DFT results

When melonite (NiTe2) (+2% biaxial strain in the (0001) plane) is calculated with DFT (LDA) (remark: without LO-TO splitting), the highest zone-center phonon is 216 cm⁻¹.

When V5P4Br4 (space group Cm) is calculated with MACE-MPA-0 (machine-learned potential) (remark: without LO-TO splitting), the highest zone-center phonon is 303 cm⁻¹.